monoclinic Sr2ZnO3 in C2/c | Boltzmann equation in r2SCAN | share of the lattice thermal conductivity that is tunnelling between modes at 300 K by the Boltzmann equation in r2SCAN 26.15 % | ratio of the best direction's lattice thermal conductivity to the worst's at 300 K by the Boltzmann equation in r2SCAN 1.38 | lattice thermal conductivity in its worst direction at 300 K by the Boltzmann equation in r2SCAN 1.59 W/(m K) | mean width of the phonons, as a share of their frequency, at 300 K by the Boltzmann equation in r2SCAN 4.29 % | mean lattice thermal conductivity in r2SCAN at 300 K 1.97 W/(m K)
Ca2Y2O5 in Cmce | Boltzmann equation in r2SCAN | share of the lattice thermal conductivity that is tunnelling between modes at 300 K by the Boltzmann equation in r2SCAN 20.59 % | ratio of the best direction's lattice thermal conductivity to the worst's at 300 K by the Boltzmann equation in r2SCAN 1.24 | lattice thermal conductivity in its worst direction at 300 K by the Boltzmann equation in r2SCAN 2.96 W/(m K) | mean width of the phonons, as a share of their frequency, at 300 K by the Boltzmann equation in r2SCAN 3.52 % | mean lattice thermal conductivity in r2SCAN at 300 K 3.37 W/(m K)
monoclinic K3BAs2 in C2/c | Boltzmann equation in r2SCAN | share of the lattice thermal conductivity that is tunnelling between modes at 300 K by the Boltzmann equation in r2SCAN 23.95 % | ratio of the best direction's lattice thermal conductivity to the worst's at 300 K by the Boltzmann equation in r2SCAN 1.53 | lattice thermal conductivity in its worst direction at 300 K by the Boltzmann equation in r2SCAN 0.56 W/(m K) | mean width of the phonons, as a share of their frequency, at 300 K by the Boltzmann equation in r2SCAN 5.74 % | mean lattice thermal conductivity in r2SCAN at 300 K 0.70 W/(m K)
orthorhombic K2GdCl5 in Pnma | Boltzmann equation in r2SCAN+rVV10 | share of the lattice thermal conductivity that is tunnelling between modes at 300 K by the Boltzmann equation in r2SCAN 30.15 % | mean width of the phonons, as a share of their frequency, at 300 K by the Boltzmann equation in r2SCAN 4.10 %
orthorhombic Cu3TaTe2S2 in Cmm2 | Boltzmann equation in r2SCAN+rVV10 | share of the lattice thermal conductivity that is tunnelling between modes at 300 K by the Boltzmann equation in r2SCAN 0.80 % | ratio of the best direction's lattice thermal conductivity to the worst's at 300 K by the Boltzmann equation in r2SCAN 1.18 | lattice thermal conductivity in its worst direction at 300 K by the Boltzmann equation in r2SCAN 4.93 W/(m K) | mean width of the phonons, as a share of their frequency, in r2SCAN with dispersion forces at 300 K 1.7 % | mean lattice thermal conductivity in r2SCAN with dispersion forces at 300 K 5.43 W/(m K)
cubic MgS in F-43m | Boltzmann equation in r2SCAN | share of the lattice thermal conductivity that is tunnelling between modes at 300 K by the Boltzmann equation in r2SCAN 0.41 % | ratio of the best direction's lattice thermal conductivity to the worst's at 300 K by the Boltzmann equation in r2SCAN 1.00 | lattice thermal conductivity in its worst direction at 300 K by the Boltzmann equation in r2SCAN 43.36 W/(m K) | mean width of the phonons, as a share of their frequency, at 300 K by the Boltzmann equation in r2SCAN 0.63 % | mean lattice thermal conductivity in r2SCAN at 300 K 43.4 W/(m K)
orthorhombic Na2AgSb in Cmcm | Boltzmann equation in r2SCAN | share of the lattice thermal conductivity that is tunnelling between modes at 300 K by the Boltzmann equation in r2SCAN 9.79 % | ratio of the best direction's lattice thermal conductivity to the worst's at 300 K by the Boltzmann equation in r2SCAN 1.62 | lattice thermal conductivity in its worst direction at 300 K by the Boltzmann equation in r2SCAN 1.01 W/(m K) | mean width of the phonons, as a share of their frequency, at 300 K by the Boltzmann equation in r2SCAN 4.14 % | mean lattice thermal conductivity at 300 K by the Boltzmann equation in r2SCAN 1.25 W/(m K)
monoclinic ordered ZnSiAs1.5P0.5 in C2 | Boltzmann equation in r2SCAN+rVV10 | share of the lattice thermal conductivity that is tunnelling between modes at 300 K by the Boltzmann equation in r2SCAN 0.26 % | ratio of the best direction's lattice thermal conductivity to the worst's at 300 K by the Boltzmann equation in r2SCAN 1.11 | lattice thermal conductivity in its worst direction at 300 K by the Boltzmann equation in r2SCAN 20.58 W/(m K) | mean width of the phonons, as a share of their frequency, at 300 K by the Boltzmann equation in r2SCAN 0.62 % | mean lattice thermal conductivity in r2SCAN with dispersion forces at 300 K 21.65 W/(m K)
BeZnSi2P4 in I-4 | Boltzmann equation in r2SCAN | share of the lattice thermal conductivity that is tunnelling between modes at 300 K by the Boltzmann equation in r2SCAN 0.17 % | ratio of the best direction's lattice thermal conductivity to the worst's at 300 K by the Boltzmann equation in r2SCAN 1.08 | lattice thermal conductivity in its worst direction at 300 K by the Boltzmann equation in r2SCAN 37.61 W/(m K) | mean width of the phonons, as a share of their frequency, at 300 K by the Boltzmann equation in r2SCAN 0.37 % | mean lattice thermal conductivity in r2SCAN at 300 K 39.6 W/(m K)
Si2Te in Cmcm | Boltzmann equation in r2SCAN+rVV10 | share of the lattice thermal conductivity that is tunnelling between modes at 300 K by the Boltzmann equation in r2SCAN 0.38 % | mean width of the phonons, as a share of their frequency, at 300 K by the Boltzmann equation in r2SCAN 0.78 %
tetragonal Cu2BeGeTe4 in I-4 | Boltzmann equation in r2SCAN | share of the lattice thermal conductivity that is tunnelling between modes at 300 K by the Boltzmann equation in r2SCAN 0.49 % | ratio of the best direction's lattice thermal conductivity to the worst's at 300 K by the Boltzmann equation in r2SCAN 1.10 | lattice thermal conductivity in its worst direction at 300 K by the Boltzmann equation in r2SCAN 10.91 W/(m K) | mean width of the phonons, as a share of their frequency, at 300 K by the Boltzmann equation in r2SCAN 0.99 % | mean lattice thermal conductivity in r2SCAN at 300 K 11.7 W/(m K)
orthorhombic ZnSiN2 | Boltzmann equation in r2SCAN | share of the lattice thermal conductivity that is tunnelling between modes at 300 K by the Boltzmann equation in r2SCAN 0.00 % | ratio of the best direction's lattice thermal conductivity to the worst's at 300 K by the Boltzmann equation in r2SCAN 1.19 | lattice thermal conductivity in r2SCAN at 300 K in the worst direction 50.7 W/(m K) | mean width of the phonons, as a share of their frequency, at 300 K by the Boltzmann equation in r2SCAN 0.80 % | mean lattice thermal conductivity at 300 K by the Boltzmann equation in r2SCAN 54.38 W/(m K)